## Si in place of Al at the IrAl(110) / TaN(0001) (WC-type, Ta-terminated) coincidence interface, most stable site, one solute atom per 1.14 nm², matched at 9:16 surface cells, rotated by 5.9°, TaN strained by -0.4% and -4.2%
DFT (r2SCAN) results
remark: an idealized interface, with no sites tried inside the TaN
shortest Si-Ir distance from the solute: 2.45 Å
shortest Si-Ta distance from the solute: 2.66 Å
shortest Si-Al distance from the solute: 2.97 Å
Bader charge of the Si solute: 0.75 e
Hirshfeld magnetic moment of the Si solute: 0.00 μB
Voronoi volume of the Si solute: 13.8 Å³